diffusion of the interstitial N along the coincidence interface of Al-terminated θ-CuAl2(001) with Ta-terminated WC-type TaN(0001) (matched at 3:15 surface cells, rotated by 15°, TaN strained by 0.1% and -3.7%) was studied in r2SCAN meta-GGA (remark: this method missed its lab check; an idealized interface; some host atoms leave their sites in the lowest form), where its point-defect segregation energy from bulk CuAl2 (negative if exothermic) equals -0.45 eV.
Within RPBE, diffusion of the interstitial N along the (101)[010] symmetric tilt grain boundary in θ-CuAl2 (remark: not checked against measurements; a lower structure of the clean boundary exists) is found to have a point-defect segregation energy from bulk CuAl2 (negative if exothermic) of -0.46 eV.